First-principles data

Compound  Symmetry  Case  Functional  Remark  Result  measured
Hf2SnSb3  P-4m2  +1.5% biaxial strain in the (100) plane  HISS  -  cell volume per atom 23.8 Å3/atom  -
PtPdZn  I4mm  -  PET-OMat-S (machine-learned potential)  -  cell volume per atom 14.8 Å3/atom  -
KNaSnF6  P312, No. 149  -  SevenNet-0 (machine-learned potential)  -  enthalpy of formation -2.71 eV per atom  -
PdSiS3  C2/m, No. 12  -  r2SCANh  -  theoretical band gap 2.08 eV  -
chalcopyrite zinc silicon diphosphide  I-42d, No. 122  pressurized to 10 GPa  PBE0  -  theoretical lowest direct bandgap 2.437 eV  ZnSiP2 (I-42d) at ambient pressure: smallest direct gap 3.03 eV (80 K, thermoreflection)
SrCa3Ge2O8  Pm, No. 6  -  MS0  -  cell volume per atom 12.4 Å3/atom  -
CdZnSeTe  P3m1, No. 156  ε_biax = -4.5% in the (0001) plane  r2SCAN  without LO-TO splitting  highest optical phonon frequency at Γ 233 1/cm  -
Ga7PAs4Sb2  R3m, No. 160  -  r2SCAN  -  enthalpy of formation -0.36 eV per atom  -